DFT results

[r2SCAN on r2SCAN+rVV10 geometries] bare anatase TiO2(101), F atom (bonded to C; one of 3 alike) of intact adsorbed CF3COOH, coverage 0.86 per nm²: ground-state q_Bader(F) = -0.66 e, final-state partial charge on F from Bader analysis, including the charge of the core hole = 0.08 e, Bader electron gain ΔN of the adsorbate in response to core ionization (overestimates the transferred charge) = 0.09